1. Sc3PdAl3Si2 [P-62m]: r²SCAN+rVV10 energy of formation -0.84 eV/atom
2. monoclinic Bi7Cs3Se12 [Cm]: r2SCAN energy of formation -0.72 eV/atom
3. rhombohedral AlZnPSe [R3m]: r2SCAN energy of formation -0.79 eV/atom
4. Ti3CO [C2/c]: r2SCAN energy of formation -1.57 eV/atom